Simulation summary

1. amorphous HfO2 surface bearing 6.7 OH groups per nm², reaction [CHO2]* + Hf(NMe2)4 → NMe2* + [CHO2]Hf(NMe2)3* (Hf(NMe2)4 = tetrakis(dimethylamido)hafnium) at a full inhibitor layer of HCOOH (bound by HCOOH + OH* → CHO2* + H2O; 6.7 per nm²), less one molecule per cell,, lateral cell area: 1.19 nm²: r2SCAN+rVV10 (remark: not checked against measurements; one patch of a glass that a learned potential made) reaction energy before product desorption, relative to the separated reactants -1.75 eV